{"formula": "monoclinic SrNi₂(AsO₄)₂·2H₂O", "sg": "C2/m", "xc": "r2SCAN+U", "occupation n_4p per As atom": 1.2, "occupied As 4p band centre relative to the VBM [eV]": -4.83, "occupation n_2p per O atom": 5.1, "occupied O 2p band centre relative to the VBM [eV]": -3.13}
{"formula": "CsIn4Cl5", "sg": "C2/m", "xc": "r2SCAN+rVV10 shifted to the HSE06 gap", "589 nm refractive index for polarization 45° off the c-axis": 2.25, "RI at 589 nm (along b)": 2.27, "refractive index for 589 nm light polarised at an angle of 17° to the a-axis": 2.29}
{"formula": "Tl3Y2AcTe6", "sg": "C2/m", "xc": "r2SCAN+rVV10", "d_NN(Y–Te) [Å]": 3.10, "d_NN(Ac–Te) [Å]": 3.28, "d_NN(Tl–Te) [Å]": 3.36}
{"formula": "monoclinic La₂Ir₂In₃", "sg": "C2/m", "xc": "r2SCAN", "σ_abs/V for a small spherical nanoparticle in water at λ = 400–700 nm [μm²/μm³]": 14, "σ_abs/V for a small spherical nanoparticle in water at λ = 700–1350 nm [μm²/μm³]": 6.1}
{"formula": "tetragonal Ca₂AsH", "sg": "P4/nmm", "xc": "r2SCAN", "energy above the convex hull [meV atom⁻¹]": 21, "cohesive energy (E_coh) [eV per atom]": 3.46, "ρ [g/cm³]": 3.26}
{"formula": "monoclinic Mn₃Sn₃Te₂O₁₆", "sg": "Cm", "xc": "r2SCAN+U shifted to the HSE06 gap", "refractive index n (λ → ∞)": 2.02, "electronic dielectric constant": 4.07, "RI at 589 nm": 2.14, "Δn(λ → ∞)": 0.143, "Δn(589 nm)": 0.208, "lowest photon energy with direct absorption coefficient α_dir ≥ 1 μm⁻¹ [eV]": 1.49}
{"formula": "orthorhombic Pd₁₄CuIn", "sg": "Amm2", "xc": "r2SCAN", "magnetization M [μ_B/atom]": 0.21}
{"formula": "tetragonal Sc₃Co₂Cd", "sg": "P4/mmm", "xc": "r2SCAN + spin-orbit coupling", "μ_orb of Co (spins ∥ c) [Bohr magnetons]": 0.043, "Co orbital magnetic moment (spin quantization axis along a) [Bohr magnetons]": 0.043}